Simulation summary

formula & space group & case & functional & remark & result \\
\hline
reaction of H$_2$O with GeH$_2$F(SiH$_3$) in water to give H$_2$ and GeHF(OH)(SiH$_3$) & - & pure water as a continuum only, non-dissociated solutes at 1 mol/L & PBE0-D3(BJ)/SMD//B3LYP-D4 & checked against only a few measurements & free energy of reaction ΔG$_r$ (T = 25 °C) -14.7 kJ/mol \\
CH$_3$C(CH)O_ads → CH$_3$CCH_ads + O_ads on silicon-terminated CoSi$_2$(111) & - & - & RPBE//rev-vdW-DF2 & - & activation energy (E$_a$) relative to the adsorbed reactant state 1.50 eV \\
single gas-phase pair of neutral Li and Ne atoms & - & lowest electronic state found, unrestricted calculation & scalar-relativistic r²SCAN & - & expectation value of the S² operator with the atoms 0.25 Å apart 0.75; expectation value of the S² operator with the atoms 0.3 Å apart 0.75; expectation value of the S² operator with the atoms 0.35 Å apart 0.75; expectation value of the S² operator with the atoms 0.4 Å apart 0.75; expectation value of the S² operator with the atoms 0.45 Å apart 0.75; expectation value of the S² operator with the atoms 0.5 Å apart 0.76 \\
gas-phase dissociation InMeCl → InMe + Cl & - & - & CCSD(T)//ωB97X-D3(BJ) & not checked against measurements & dissociation energy at 0 K 2.68 eV \\
the gas-phase insertion SiF4 + SiCl2 → SiCl2FSiF3 & - & - & ωB97X-D3(BJ) & - & separation in the product of the silicon and fluorine atoms whose bond was cleaved 3.22 Å; Mayer bond order of the broken Si-F bond in the product 0.00; Si-Si distance (new bond in the product) 2.32 Å; Si-Si Mayer bond order (new bond in the product) 0.90; distance between the newly bonded Si and F atoms in the product 1.59 Å; Mayer bond order between the newly bonded Si and F atoms in the product 1.17 \\
interstitial O in amorphous In-Ga-Zn oxide (In:Ga:Zn = 10:1:1) & - & at a site where it rests at charge 0 as a peroxide ion, with O bonded to In at 2.28 Å, In at 2.28 Å, and O bonded to Ga at 1.92 Å, In at 2.23 Å, In at 2.60 Å, Fermi level at the conduction band minimum, against ½O2 & r2SCAN & a learned potential made the glass; not checked against measurements, and a related check on crystals missed; one site in one model & formation energy of the defect in the 0 charge state 0.80 eV \\
SiO$_2$(101) (α-cristobalite, single SiOH: 4.9 nm⁻²) & - & N atom (in C8H14HfNO; bonded to 2 C and Hf) of the adsorbed product of the step O-Hf(C5H5)(NMe2)2* + MeOH → O-Hf(C5H5)(NMe2)(OMe)* + HNMe2 (earlier: HfCp(NMe2)3 binds at O-H and loses NMe2 as HNMe2), adsorbed at an areal density of 0.61/nm² & HSE06 ΔSCF on r²SCAN+rVV10 geometries & not checked against measurements; the product may have lower forms & N 1s core-level shift relative to N bonded to 2 C and one Hf in gas-phase CpHf(NMe2)3 0.24 eV \\
NHNH adsorbed on Hf/N-terminated HfN(100) & - & - & rev-vdW-DF2 & the program warned about an electronic state & change in zero-point vibrational energy (ZPVE) upon adsorption 0.04 eV; net adsorbate charge (Bader partitioning of the electron density) -0.97 e; work function shift on adsorption at 1 adsorbate per 1.03 nm² -0.14 eV; top harmonic vibrational frequency of the adsorbed species 3387 cm⁻¹ \\
Si(111), with one H on each top Si atom & - & cell's unreacted Si-H bonds (5, held in place) around the step Si-H* + MoO2Cl2 → Si-MoO2Cl* + HCl, 1.2 nm² cell & PBEsol Born charges & not checked against measurements; the product may have lower forms; rough, from few k-points & total integrated IR intensity of their stretching bands after the step (out-of-plane polarization) 26 km/mol \\
SiClOC(CH$_3$)(CHC(CH$_3$)(O))* → SiOC(CH$_3$)(CHC(CH$_3$)(O))* + Cl* on the Si-terminated PtSi(011) surface (b < a < c) & - & - & harmonic transition-state theory on RPBE//rev-vdW-DF2 & - & log10(k$_f$/s⁻¹) at 200 °C 6.7; log10(k$_f$/s⁻¹) at 300 °C 7.7; log10(k$_f$/s⁻¹) at 400 °C 8.4; 300 °C reverse rate constant per site at unit coverages, log10(k/s⁻¹) 7.3 \\
amorphous In-Ga-Zn oxide (In:Ga:Zn = 5:1:6) & - & O atom (bonded to 4 Zn; 2.91 Å from the defect) at an O vacancy holding one H (charge -1; as H on metal; the missing O was bonded to 2 In and 2 Zn; nearest metals In at 1.6 Å, In at 1.9 Å, In at 2.5 Å, Zn at 2.5 Å and Zn at 2.8 Å) & HSE06 on r²SCAN geometries & such values missed their lab check; a learned potential made the glass; it may ionize in a larger cell; metals trap two of the electrons, and in HSE06 such forms are almost never as stable as charge +1; includes a lasting rearrangement of the glass & oxygen-17 quadrupolar coupling C_Q -1.27 MHz \\
bixbyite In2O3 & Ia-3 & F on O's site next to N on O's site, in its lowest form at each charge & HSE06 & its two charges lie on unlike sites or axes; not checked against measurements & (0/+) defect level above the top of the valence band 1.36 eV; shift per unit pressure of the (+1/0) defect level measured from the valence band edge, E$_T$ − E$_V$ -4 meV/GPa; d[E$_C$ − ε(+1/0)]/dP 41 meV/GPa \\
bare W(110) & - & reaction HfCp(NMe2)3 → Hf(C5H5)(NMe2)2* + NMe2* (HfCp(NMe2)3 = (cyclopentadienyl)tris(dimethylamido)hafnium) at a full inhibitor layer of butanethiol (bound by BuSH → C4H9* + S* + ½ H2; 2.7 per nm²), 1.48 nm² cell & rev-vdW-DF2//r²SCAN+rVV10 & not checked against measurements; an unconfirmed saddle; the inhibitors move aside, over an unknown barrier & ΔE‡ relative to the separated reactants 1.39 eV; activation barrier relative to the adsorbed state 2.20 eV; change in transition-state energy on inhibition, inhibited minus uninhibited, most favourable site on each surface 3.77 eV \\
0.25 ML O(hcp)/Ru(0001)-(2×2) & - & C atom (bonded to 3 H and C; one of 2 alike) of intact adsorbed AlMe2(OiPr), adsorbed at an areal density of 0.99/nm² & r²SCAN ΔSCF on r²SCAN+rVV10 geometries & not checked against measurements & core-level C 1s binding-energy shift (relative to C bonded to 3 H and C in gaseous AlMe2(OiPr), after adding the adsorbate-free surface's work function) -0.97 eV; initial-state part of the C 1s shift (relative to C bonded to 3 H and C in gaseous AlMe2(OiPr), after adding the adsorbate-free surface's work function) 0.65 eV; final-state (screening) part of the C 1s shift (relative to C bonded to 3 H and C in gaseous AlMe2(OiPr), after adding the adsorbate-free surface's work function) -1.62 eV \\
CH$_4$ adsorbed on hydroxylated hexagonal La$_2$O$_3$(0001) with 10.0 OH per nm² & - & molecular adsorption, coverage 0.83 nm⁻² & r²SCAN+rVV10 & one of several forms of this termination; the surface is metastable, as it has a lower form & shortest adsorbate-surface H(ads)···La(surf) contact (non-bonded) 3.23 Å; largest change in d(C–H) from the free to the adsorbed molecule 0.004 Å \\
amorphous In-Ga-Zn-O (In:Ga:Zn = 4:2:3) & - & O atom (of a hydroxyl; neighbours In at 2.30 Å (which has 6 O), In at 2.33 Å (5 O), In at 2.33 Å (5 O); H at 0.971 Å; 0.97 Å from the defect) at interstitial H (charge -1; as a hydroxyl; nearest metals Zn at 2.5 Å, In at 2.7 Å, In at 2.7 Å, In at 2.9 Å and Ga at 3.1 Å) & LAK on r²SCAN geometries & such values missed their lab check; a learned potential made the glass; it may ionize in a larger cell; metals trap two of the electrons, and in HSE06 such forms are almost never as stable as charge +1 & oxygen-17 quadrupolar coupling C_Q -6.89 MHz; asymmetry parameter η of the electric field gradient tensor 0.41 \\
Al(CH$_3$)BrCl* dissociation to Al(CH$_3$)Cl* + Br* on the (110) face of the γ phase of TiAl, Al-terminated & - & - & optB88-vdW//rev-vdW-DF2 & the same calculation in rev-vdW-DF2 missed its lab check & activation energy (E$_a$) relative to the adsorbed reactant state 0.13 eV; apparent activation energy relative to the gas-phase reactant -1.64 eV \\
cubic diamond (C) & - & substitutional As dopant ($\mathrm{As_{C}}$), spin state with total moment 0 μB for defect charge +1 and 1 μB for defect charge 0 & HSE06 & - & ΔQ (+1/0) 0.65 amu^½ Å; maximum ionic displacement between the +1 and 0 charge states 0.07 Å \\
substitutional Cl at the O site in a-InGaZnO with In:Ga:Zn = 2:1:2 & - & on the oxygen site formerly bound to gallium at 1.94 Å, zinc at 1.98 and 1.99 Å and indium at 2.22 Å, Fermi energy at the conduction band edge, with respect to ½Cl$_2$ and ½O$_2$ & r2SCAN & a learned potential made the glass; not checked against measurements; one site in one model; in a larger cell the conduction band may take its electrons; includes a lasting rearrangement of the glass & formation energy of the defect in the -1 charge state 3.73 eV \\
amorphous InGaZnO$_4$ with a low mass density of 5.24 g cm⁻³ & - & O atom (bonded to 3 In and 1 Zn; 2.75 Å from the defect) at an O vacancy holding two H (charge 0; as two H on metals; the missing O was bonded to 2 In and 2 Zn; nearest metals Zn at 2.1 Å, In at 2.2 Å, Zn at 2.6 Å, In at 3.2 Å and Ga at 3.4 Å) & r2SCAN & such values missed their lab check; a learned potential made the glass; includes a lasting rearrangement of the glass & oxygen-17 quadrupolar coupling C_Q 2.58 MHz; asymmetry parameter η of the electric field gradient tensor 0.12 \\
clean α-Al$_2$O$_3$(0001) surface & - & C atom (in C5H5; bonded to H and 2 C, and to Al of the surface) of reacted ZrCp(NMe2)3 (split into C6H18N3Zr (on Al and O) and C5H5 (on Al)), adsorbed at an areal density of 0.73/nm² & HSE06 ΔSCF on r²SCAN+rVV10 geometries & not checked against measurements; other products may be lower & core-level C 1s binding-energy shift (relative to C bonded to H, 2 C and Zr in gaseous ZrCp(NMe2)3) -1.71 eV \\
bare copper(111) & - & reaction HfCp(NMe2)3 → Hf(C5H5)(NMe2)2* + NMe2* (HfCp(NMe2)3 = (cyclopentadienyl)tris(dimethylamido)hafnium) at a full inhibitor layer of pivalic acid (bound by tBuCOOH → C5H9O2* + ½ H2; 3.4 per nm²), in-plane cell area 1.48 nm², pressure of the gas 10 Pa & transition-state theory on optB88-vdW//r²SCAN+rVV10 & not checked against measurements; a structure isn't fully relaxed; from a constrained structure, not a true saddle; the final products' energy is unknown; the inhibitors move aside, over an unknown barrier; with estimated vibrations & common logarithm of the net per-site reaction rate in s⁻¹ at 150 °C, competition from other reactions ignored -40.1; common logarithm of the net per-site reaction rate in s⁻¹ at 250 °C, competition from other reactions ignored -33.5; common logarithm of the net per-site reaction rate in s⁻¹ at 350 °C, competition from other reactions ignored -29.0 \\
single W impurity on a lattice site in the uppermost plane of the stepped (321) surface of Mo & - & - & rev-vdW-DF2 & - & W height above the topmost atoms of the clean surface -0.01 Å; deviation of the tungsten atom from the regular lattice position 0.01 Å; shortest W–Mo distance 2.52 Å; net Bader charge of W -0.22 e; maximum atomic displacement d$_{max}$ in the host 0.03 Å \\
polar orthorhombic HfO$_2$ with Si substituting for 6.25% of the cations & - & ε$_{xx}$ = ε$_{yy}$ = -1% referred to the polar phase's (111) plane, this phase's own lowest-energy orientation, one SQS realization, Hf$_{30}$Si$_2$O$_{64}$ & r²SCAN+rVV10 & not checked against measurements & pseudocubic short-axis length 4.972 Å; pseudocubic lattice parameter b$_{pc}$, with a$_{pc}$ ≤ b$_{pc}$ ≤ c$_{pc}$ 5.011 Å; longest pseudocubic axis 5.257 Å \\